Computed values

Formula; Space group; Case; Method; Remark; Substitution energy [eV]
SnSi5C6; R3; Ga on the Sn site (GaSn), 1 out of 4; PBEsol; doubtful; -0.08
Al3B2P5; Cm; C substituting for P (next to 1 Al and 3 B), 1 in 15; LAK; doubtful: it includes the strain energy of another functional's geometry; 3.58
Sb2STe2; P3m1; Se on the S site (SeS) (site 2 of 3), 1 out of 9; r2SCAN+D4; doubtful: it includes the strain energy of another functional's geometry; -0.09
Ag; -; substitutional Pd atom (PdAg), 1 out of 27; PBEsol; -; -0.14
AlIn2N3; P3m1; C on the N site (CN) (site 6 of 6), 1 out of 18; SevenNet-l3i5 (machine-learned potential); -; 2.86
spinel CdCr2O4; Fd-3m; Ga substituting for Cd, 1 in 4; PBEsol; -; -0.14
PbFCl; Pmmn; Se on the F site (SeF), (100)-oriented, in-plane biaxial strain of -2%, 1 of 8 sites doped; SevenNet-l3i5 (machine-learned potential); -; 4.68
Al2Zr5C3; C2/m; N on the C site (NC) (site 2 of 2), 1 out of 9; PBE; doubtful: it includes the strain energy of another functional's geometry; -1.87
wurtzite SiGe; P63mc; Al on the Si site (AlSi), 1 out of 18; PET-OMat-S (machine-learned potential); -; 0.23
Mo4S4Se3Te; P3m1; Bi substituting for Mo (site 1 of 4), 1 in 12; PET-OMat-S+D3(BJ) (machine-learned potential); -; 4.19
face-centered cubic Co; -; substitutional Cu atom (CuCo), 1 out of 27; PBE; -; 0.36
Li3Cl2Br; P3m1; S substituting for Br (site 2 of 2), 1 in 8; LDA; doubtful: it includes the strain energy of another functional's geometry; 3.10
β-Si3N4; -; O on the N site (ON) (site 1 of 2), 1 out of 16; PBE+D3(BJ); doubtful: it includes the strain energy of another functional's geometry; 1.55
LiNaGeTeO6; R3; vanadium on the Ge site, 1 out of 4; PBEsol; doubtful: two programs disagree under PBEsol; -1.69
Zn2CdO3; P3m1; In on the Cd site (InCd) (site 2 of 2), 1 out of 6; PBE+D3; doubtful; -1.22
TaScO4; I41md; W on the Ta site (WTa), 1 out of 6; PBE; doubtful: it includes the strain energy of another functional's geometry; 3.60